tetragonal Nb5Si3 (pentaniobium trisilicide) [I4/mcm, no. 140]
functional: rev-vdW-DF2
lattice parameter a: 6.583 Å
lattice parameter c: 11.876 Å
experiment: a = 10.04, c = 5.081 Å (β, W5Si3 type)

CaAlSiN3 [Cc]
functional: r2SCAN+D4
lattice parameter a: 9.826 Å
b lattice parameter: 5.634 Å
lattice parameter c: 5.028 Å
unit-cell angle β: 90.13 degrees